Simulation summary

rev-vdW-DF2 gives an ordered monolayer of the phosphonic acid C2H7O3P (R-PO(OH)2 → RPO3H* + ½ H2, R = ethyl) on Ir(111) (clean surface) (areal density 4.49 nm⁻², 2-molecule supercell) (remark: not checked against measurements) a work function of the bare surface of 5.79 eV.